Within DFT-PBE, the (111) surface of L12 Ni3Fe (space group Pm-3m) (6.1 Å film) is found to have a density of states within about 0.2 eV of the Fermi energy of 1.015 states/eV per atom and a maximum spin magnetic moment on a single atom of 2.980 μ_B.
A (001)-oriented surface of Ni3Fe2Mn (space group #10) (film thickness 12.2 Å) was studied in WC, where its density of states within about 0.2 eV of the Fermi energy equals 1.082 states/eV per atom, its spin polarization near the Fermi level equals -7.51 % and its maximum spin magnetic moment on a single atom equals 2.817 μ_B.
Within DFT-PBE, the (001) surface of Ag2CuAl2 (space group Immm) (20.4 Å film) (remark: doubtful) is found to have a density of states within about 0.2 eV of the Fermi energy of 0.421 states/eV per atom.
The (100) surface of C49 TiSi2 (space group Cmcm) (7.0 Å film) was studied in DFT-PBEsol, where its density of states within about 0.2 eV of the Fermi energy equals 0.591 states/eV per atom.